Computed values

When an O atom (bonded to 2 Ga and 1 Zn at 1.79 to 1.96 Å) in amorphous form of InGaZnO₄ (sample 1, generated by quenching, no defect introduced) is calculated with HSE06 on r2SCAN geometries (remark: such values missed their lab check; a learned potential made the glass), the ¹⁷O quadrupole coupling constant (C_Q) is 5.13 MHz.

We ran DFT-r2SCAN on an O atom (bonded to 2 In and 2 Zn at 1.97 to 2.24 Å) in a-In–Ga–Zn–O with cation ratio In:Ga:Zn = 5:1:6 (sample 3, generated by quenching, no defect introduced) (remark: such values missed their lab check; a learned potential made the glass; the sign means little, as η is near 1) and found that its ¹⁷O quadrupole coupling constant (C_Q) is -2.12 MHz and its EFG tensor asymmetry is 0.98.

When an O atom (bonded to 4 In; 3.75 Å from the defect) at an O vacancy (charge 0; the missing O was bonded to 3 In and 1 Ga; nearest metals Ga at 1.5 Å, In at 1.8 Å, In at 2.4 Å, In at 3.3 Å and Ga at 3.3 Å) in amorphous indium gallium oxide with an atomic In:Ga ratio of 3:1 is calculated with HSE06 on r2SCAN geometries (remark: such values missed their lab check; a learned potential made the glass), the ¹⁷O quadrupole coupling constant (C_Q) is -1.78 MHz.

When an O atom (neighbours Ga at 1.87 Å (which has 4 O), In at 2.21 Å (5 O), In at 2.34 Å (5 O), In at 2.52 Å (6 O); 2.53 Å from the defect) at an O vacancy holding one H (charge +1; as H on metal; the missing O was bonded to 2 In, 1 Ga and 1 Zn; nearest metals Zn at 2.0 Å, In at 2.1 Å, Ga at 2.3 Å, In at 2.5 Å and Zn at 3.2 Å) in a-In–Ga–Zn–O with cation ratio In:Ga:Zn = 3:1:2 is calculated with DFT-r2SCAN (remark: such values missed their lab check; a learned potential made the glass), the ¹⁷O quadrupole coupling constant (C_Q) is -2.32 MHz and the EFG tensor asymmetry is 0.54.

When an O atom (bonded to 4 In at 2.11 to 2.23 Å) in amorphous form of In₂O₃ (sample 2, generated by quenching, no defect introduced) is calculated with LAK on r2SCAN geometries (remark: such values missed their lab check; a learned potential made the glass), the ¹⁷O quadrupole coupling constant (C_Q) is -2.20 MHz.

When an O atom (neighbours In at 2.08 Å (which has 4 O), In at 2.10 Å (6 O), In at 2.11 Å (5 O), In at 2.23 Å (6 O); 2.82 Å from the defect) at an O vacancy (charge +2; the missing O was bonded to 4 In; nearest metals In at 2.4 Å, In at 2.6 Å, In at 2.6 Å, In at 2.7 Å and Ga at 3.8 Å) in amorphous In-Ga-Zn oxide (In:Ga:Zn = 3:2:1) is calculated with LAK on r2SCAN geometries (remark: such values missed their lab check; a learned potential made the glass), the ¹⁷O quadrupole coupling constant (C_Q) is 1.91 MHz and the EFG tensor asymmetry is 0.61.

When an O atom (bonded to 1 In and 3 Zn; 2.51 Å from the defect) at an O vacancy holding two H (charge 0; as two H on metals; the missing O was bonded to 3 In and 1 Zn; nearest metals In at 2.1 Å, Zn at 2.1 Å, In at 2.2 Å, In at 2.6 Å and Zn at 2.9 Å) in amorphous indium zinc oxide with an atomic In:Zn ratio of 1:3 is calculated with HSE06 on r2SCAN geometries (remark: such values missed their lab check; a learned potential made the glass), the ¹⁷O quadrupole coupling constant (C_Q) is 4.01 MHz.

We ran LAK on r2SCAN geometries on an O atom (bonded to 4 In; 3.61 Å from the defect) at an O vacancy holding one H (charge -1; as H on metal; the missing O was bonded to 4 In; nearest metals In at 1.7 Å, In at 1.9 Å, In at 2.2 Å, In at 3.1 Å and In at 3.7 Å) in a-In–Ga–Zn–O with cation ratio In:Ga:Zn = 10:1:1 (remark: such values missed their lab check; a learned potential made the glass; it may ionize in a larger cell; metals trap two of the electrons, and in HSE06 such forms are almost never as stable as charge +1) and found that its ¹⁷O quadrupole coupling constant (C_Q) is -0.79 MHz.